compound	symmetry	method	E_f [eV atom⁻¹]
NbOsO4	Cmmm	MACE-MPA-0 (machine-learned potential)	-1.8
LiSrZrNbO6	No. 216	DFT (r2SCAN)	-3.1